| Compound | Space group | Case | Functional | Electron affinity (EA) [eV] |
|---|---|---|---|---|
| Al3BNP3 | Cm | (010) surface, 3.5 Å film | HSE06 | 3.3 |